Computed values

At the HISS level, chalcopyrite CdSnAs2 (uniaxially strained by +2% along [110]) shows a calculated energy band gap of 0.56 eV. In the lab, unstrained CdSnAs2 (chalcopyrite, I-42d) shows a band gap of 0.26 eV (0 K).
According to HSE06, the magnesium yttrium bismuth oxide Mg2YBiO6 (R3, no. 146) has a calculated energy band gap of 3.40 eV.